Calculated properties

Task: estimate the transition-state theory on RPBE//r²SCAN+rVV10 result for the etch step (*Si)GeBr3 + HF(g) → *SiH + GeBr3F(g) (HF breaking the last Ge-Si back bond) on Si(111), with one H on each top Si atom (1.15 nm² cell) (remark: r2SCAN+rVV10 missed its lab check on barriers; a lower path may exist).
Answer: log10 of the rate of crossing the barrier in s⁻¹ (from the gas at 1 Torr, per free site, 25 °C) -33.6, log10 of the rate of crossing the barrier in s⁻¹ (from the gas at 1 Torr, per free site, 250 °C) -18.0 and log10 of the rate of crossing the barrier in s⁻¹ (from the gas at 1 Torr, per free site, 600 °C) -9.5